First-principles data

PBEsol run on α-cristobalite SiO2(101) slab bearing 4.9 single silanols (≡Si-OH) per square nanometer of surface, band of the C-H stretch of CH bonded to two C and Mg (5 modes per cell) at the reacting site after the step O-SiMe3* + MgCp2 → O-Mg(C5H5)* + Si(C5H5)Me3 (earlier: SiMe3(NMe2) binds at O-H and loses NMe2 as HNMe2), 1.6 nm² cell (remark: not checked against measurements; the product may have lower forms) finished: out-of-plane IR intensity per cell = 0.8 km/mol